Calculated properties

Calculations on K$_3$NaW$_2$O$_8$ in No. 164 with PBEsol yield a formation enthalpy of -2.2 eV per atom.
With PBEsol, we obtain for Mg$_2$Zn$_2$CdS$_5$ in No. 8 a formation enthalpy of -1.0 eV per atom.
With PET-OMAD-S (machine-learned potential), we obtain for AgAlTe$_2$ in No. 115 a formation enthalpy of -0.3 eV per atom.
With LDA, we obtain for KS8 in I4/mmm a formation enthalpy of -0.3 eV per atom.
With PET-MAD-S 1.6 (machine-learned potential), we obtain for HfTa2W3C6 in P4mm a formation enthalpy of -0.3 eV per atom.
Calculations on Ge$_2$SiN$_4$ in No. 160 with PET-MAD-S 1.6 (machine-learned potential) yield a formation enthalpy of -0.4 eV per atom.
Calculations on Nb2Ru in I4/mcm with HSE06 yield a formation enthalpy of -0.2 eV per atom.
Calculations on SrYIn4 in I-4m2 with SevenNet-0 (machine-learned potential) yield a formation enthalpy of -0.3 eV per atom.
Calculations on KMg$_2$Cd$_2$As$_3$ in No. 166 with PBEsol yield a formation enthalpy of -0.4 eV per atom.
Calculations on YAg$_2$GaS$_4$ in No. 82 with MS-B86bl yield a formation enthalpy of -0.8 eV per atom.
With r²SCAN, we obtain for Hf3CO2 in Immm a formation enthalpy of -2.0 eV per atom.
With MACE-MPA-0 (machine-learned potential), we obtain for MgIrPtZn in F-43m a formation enthalpy of -0.5 eV per atom.